Computed values

With r²SCAN+rVV10, we obtain for Cs$_{2}$TcI$_{5}$Cl (I4mm) an electron density of states mass of 3.8 m_e, an effective density of conduction states at 300 K of 1.8e+20 per cm³, a distance to the next conduction band of its spin of 0.02 eV, a hole mass of 0.91 m_e, a hole density of states mass of 1.8 m_e and an effective density of valence states at 300 K of 6.3e+19 per cm³.
Calculations on Ba2ZnB6O12 (P-1, no. 2) with r²SCAN yield an electron density of states mass of 0.66 m_e, an effective density of conduction states at 300 K of 1.3e+19 per cm³, a distance to the next conduction band of 1.33 eV, a hole mass of 2.9 m_e, a hole density of states mass of 5.4 m_e and an effective density of valence states at 300 K of 3.1e+20 per cm³.
With r²SCAN, we obtain for ordered Ge$_{0.5}$Si$_{0.5}$O$_{2}$ (P3$_{1}$21) an electron density of states mass of 0.49 m_e, an effective density of conduction states at 300 K of 8.6e+18 per cm³, a distance to the next conduction band of 1.23 eV, a hole mass of 8.5 m_e, a hole density of states mass of 14 m_e and an effective density of valence states at 300 K of 1.4e+21 per cm³.
With r²SCAN+rVV10, we obtain for LaHBr$_{2}$ (P6$_{3}$/mmc) an electron density of states mass of 4.7 m_e, an effective density of conduction states at 300 K of 2.6e+20 per cm³, a distance to the next conduction band of 0.00 eV, a hole mass of 2.8 m_e, a hole density of states mass of 4.0 m_e and an effective density of valence states at 300 K of 2e+20 per cm³.
With r²SCAN, we obtain for Pb2(PO4)I (P21/c) an electron density of states mass of 0.62 m_e, an effective density of conduction states at 300 K of 1.2e+19 per cm³, a distance to the next conduction band of 0.29 eV, a hole mass of 3.2 m_e, a hole density of states mass of 4.6 m_e and an effective density of valence states at 300 K of 2.5e+20 per cm³.
Calculations on the magnesium gallium titanium oxide MgGaTiO$_{4}$ (P4$_{1}$22) with r²SCAN+U yield an electron density of states mass of 5.2 m_e, an effective density of conduction states at 300 K of 3e+20 per cm³, a distance to the next conduction band of its spin of 0.01 eV, a hole mass of 5.2 m_e, a hole density of states mass of 9.6 m_e and an effective density of valence states at 300 K of 7.4e+20 per cm³.
Calculations on C$_{10}$H$_{20}$ClNO$_{3}$ (Cc) with r²SCAN+rVV10 yield an electron density of states mass of 23 m_e, an effective density of conduction states at 300 K of 2.7e+21 per cm³, a distance to the next conduction band of 0.00 eV, a hole mass of 14 m_e, a hole density of states mass of 16 m_e and an effective density of valence states at 300 K of 1.7e+21 per cm³.
With r²SCAN, we obtain for SrAg6O4 (Pnna) an electron density of states mass of 1.2 m_e, an effective density of conduction states at 300 K of 3.2e+19 per cm³, a distance to the next conduction band of 0.40 eV, a hole mass of 3.7 m_e, a hole density of states mass of 4.1 m_e and an effective density of valence states at 300 K of 2.1e+20 per cm³.
With r²SCAN+U, we obtain for NiCoP$_{4}$O$_{12}$ (C2/c) an electron density of states mass of 21 m_e, an effective density of conduction states at 300 K of 2.4e+21 per cm³, a distance to the next conduction band of its spin of 0.00 eV, a hole density of states mass of 24 m_e, an effective density of valence states at 300 K of 3e+21 per cm³ and a distance to the next valence band of its spin of 0.00 eV.
With r²SCAN, we obtain for BaLa$_{4}$Si$_{3}$O$_{13}$ (P6$_{3}$) an electron density of states mass of 24 m_e, an effective density of conduction states at 300 K of 3e+21 per cm³, a distance to the next conduction band of 0.00 eV, a hole mass of 2.9 m_e, a hole density of states mass of 4.0 m_e and an effective density of valence states at 300 K of 2e+20 per cm³.
With r²SCAN+rVV10, we obtain for CaAu2F12 (P-4m2) an electron density of states mass of 2.8 m_e, an effective density of conduction states at 300 K of 1.1e+20 per cm³, a distance to the next conduction band of 0.00 eV, a hole mass of 4.5 m_e, a hole density of states mass of 10 m_e and an effective density of valence states at 300 K of 8.3e+20 per cm³.
Calculations on YSc2N3 (Immm) with r²SCAN yield an electron density of states mass of 0.63 m_e, an effective density of conduction states at 300 K of 1.3e+19 per cm³, a distance to the next conduction band of 1.39 eV, a hole mass of 0.47 m_e, a hole density of states mass of 0.73 m_e and an effective density of valence states at 300 K of 1.6e+19 per cm³.
Calculations on C14H12F12I2N2 (P-1) with r²SCAN+rVV10 yield an electron density of states mass of 11 m_e, an effective density of conduction states at 300 K of 9.4e+20 per cm³, a distance to the next conduction band of 0.33 eV, a hole mass of 9.8 m_e, a hole density of states mass of 13 m_e and an effective density of valence states at 300 K of 1.2e+21 per cm³.
With r²SCAN+rVV10, we obtain for C11H11AgN2O3S (P-1) an electron density of states mass of 3.8 m_e, an effective density of conduction states at 300 K of 1.8e+20 per cm³, a distance to the next conduction band of 0.50 eV, a hole mass of 2.8 m_e, a hole density of states mass of 2.8 m_e and an effective density of valence states at 300 K of 1.1e+20 per cm³.
With r²SCAN, we obtain for Hf$_{2}$ON$_{2}$ (P1) an electron density of states mass of 0.69 m_e, an effective density of conduction states at 300 K of 1.5e+19 per cm³, a distance to the next conduction band of 0.60 eV, a hole mass of 1.9 m_e, a hole density of states mass of 2.7 m_e and an effective density of valence states at 300 K of 1.1e+20 per cm³.
Calculations on C$_{6}$H$_{18}$AsCl$_{2}$NSi$_{2}$ (P-1) with r²SCAN+rVV10 yield an electron density of states mass of 6.6 m_e, an effective density of conduction states at 300 K of 4.2e+20 per cm³, a distance to the next conduction band of 0.20 eV, a hole mass of 6.5 m_e, a hole density of states mass of 7.0 m_e and an effective density of valence states at 300 K of 4.7e+20 per cm³.
Calculations on Ra2CeReO6 (radium cerium rhenium oxide) (Fm-3m, no. 225) with r²SCAN+U yield an electron density of states mass of 7.6 m_e, an effective density of conduction states at 300 K of 5.3e+20 per cm³, a distance to the next conduction band of its spin of 0.06 eV, a hole mass of 0.95 m_e, a hole density of states mass of 1.9 m_e and an effective density of valence states at 300 K of 6.6e+19 per cm³.
With r²SCAN+U, we obtain for Ti3O5 (P1) an electron density of states mass of 5.7 m_e, an effective density of conduction states at 300 K of 3.4e+20 per cm³, a distance to the next conduction band of its spin of 0.10 eV, a hole mass of 18 m_e, a hole density of states mass of 12 m_e and an effective density of valence states at 300 K of 9.9e+20 per cm³.
With r²SCAN, we obtain for K$_{2}$Cr$_{2}$HAsO$_{10}$ (P3$_{2}$21) an electron density of states mass of 5.9 m_e, an effective density of conduction states at 300 K of 3.6e+20 per cm³, a distance to the next conduction band of 0.00 eV, a hole mass of 21 m_e, a hole density of states mass of 20 m_e and an effective density of valence states at 300 K of 2.2e+21 per cm³.
Calculations on PdAs$_{2}$F$_{8}$ (C2/m) with r²SCAN+rVV10 yield an electron density of states mass of 4.2 m_e, an effective density of conduction states at 300 K of 2.2e+20 per cm³, a distance to the next conduction band of 3.96 eV, a hole mass of 11 m_e, a hole density of states mass of 9.2 m_e and an effective density of valence states at 300 K of 7e+20 per cm³.
Calculations on Sc$_{3}$OCl$_{7}$ (P3m1) with r²SCAN+rVV10 yield an electron density of states mass of 7.5 m_e, an effective density of conduction states at 300 K of 5.2e+20 per cm³, a distance to the next conduction band of 0.00 eV, a hole mass of 3.9 m_e, a hole density of states mass of 16 m_e and an effective density of valence states at 300 K of 1.5e+21 per cm³.
With r²SCAN+U+rVV10, we obtain for the rubidium titanium bromide Rb$_{3}$TiBr$_{6}$ (P2$_{1}$/c) an electron density of states mass of 8.4 m_e, an effective density of conduction states at 300 K of 6.1e+20 per cm³, a distance to the next conduction band of its spin of 0.00 eV, a distance to the conduction bottom of the other spin of 0.68 eV, a hole mass of 27 m_e and a hole density of states mass of 11 m_e.
With r²SCAN+rVV10, we obtain for LiCa2PuTe4 (P2/m) an electron density of states mass of 12 m_e, an effective density of conduction states at 300 K of 1.1e+21 per cm³, a distance to the next conduction band of its spin of 0.05 eV, a hole mass of 0.52 m_e, a hole density of states mass of 0.56 m_e and an effective density of valence states at 300 K of 1.1e+19 per cm³.
With r²SCAN, we obtain for Cs$_{2}$IF$_{7}$ (C2/c) an electron density of states mass of 5.9 m_e, an effective density of conduction states at 300 K of 3.6e+20 per cm³, a distance to the next conduction band of 0.14 eV, a hole mass of 20 m_e, a hole density of states mass of 23 m_e and an effective density of valence states at 300 K of 2.8e+21 per cm³.
Calculations on Cs$_{3}$In$_{3}$(PO$_{4}$)$_{4}$ (C2/c) with r²SCAN yield an electron density of states mass of 0.51 m_e, an effective density of conduction states at 300 K of 9.1e+18 per cm³, a distance to the next conduction band of 1.23 eV, a hole density of states mass of 19 m_e, an effective density of valence states at 300 K of 2.1e+21 per cm³ and a distance to the next valence band of 0.00 eV.
Calculations on the sodium chromium zirconium selenide Na$_{2}$CrZr$_{2}$Se$_{6}$ (C2/m) with r²SCAN yield an electron density of states mass of 1.9 m_e, an effective density of conduction states at 300 K of 6.4e+19 per cm³, a distance to the next conduction band of its spin of 0.03 eV, a hole mass of 2.9 m_e, a hole density of states mass of 3.5 m_e and an effective density of valence states at 300 K of 1.7e+20 per cm³.
Calculations on Rb$_{2}$RuI$_{2}$Cl$_{4}$ (C2/m) with r²SCAN+rVV10 yield an electron density of states mass of 2.3 m_e, an effective density of conduction states at 300 K of 8.6e+19 per cm³, a distance to the next conduction band of its spin of 0.09 eV, a hole mass of 5.8 m_e, a hole density of states mass of 6.7 m_e and an effective density of valence states at 300 K of 4.3e+20 per cm³.
Calculations on the indium zirconium fluoride InZrF$_{5}$ (C2/c) with r²SCAN yield an electron density of states mass of 14 m_e, an effective density of conduction states at 300 K of 1.3e+21 per cm³, a distance to the next conduction band of 0.00 eV, a hole mass of 1.8 m_e, a hole density of states mass of 2.4 m_e and an effective density of valence states at 300 K of 9.5e+19 per cm³.
With r²SCAN+rVV10, we obtain for C$_{16}$H$_{12}$BrClO$_{2}$S (P-1) an electron density of states mass of 5.2 m_e, an effective density of conduction states at 300 K of 3e+20 per cm³, a distance to the next conduction band of 0.25 eV, a hole mass of 6.2 m_e, a hole density of states mass of 4.9 m_e and an effective density of valence states at 300 K of 2.7e+20 per cm³.
Calculations on K2CaThF8 (I-4m2) with r²SCAN yield an electron density of states mass of 4.6 m_e, an effective density of conduction states at 300 K of 2.4e+20 per cm³, a distance to the next conduction band of 0.01 eV, a hole mass of 5.6 m_e, a hole density of states mass of 5.0 m_e and an effective density of valence states at 300 K of 2.8e+20 per cm³.
With r²SCAN+rVV10, we obtain for C$_{26}$H$_{42}$N$_{4}$ (P-1) an electron density of states mass of 5.6 m_e, an effective density of conduction states at 300 K of 3.3e+20 per cm³, a distance to the next conduction band of 0.22 eV, a hole mass of 17 m_e, a hole density of states mass of 7.6 m_e and an effective density of valence states at 300 K of 5.3e+20 per cm³.
Calculations on Fr2Pb2O3 (I213) with r²SCAN+rVV10 yield an electron density of states mass of 1.2 m_e, an effective density of conduction states at 300 K of 3.3e+19 per cm³, a distance to the next conduction band of 0.00 eV, a hole mass of 0.47 m_e, a hole density of states mass of 0.44 m_e and an effective density of valence states at 300 K of 7.3e+18 per cm³.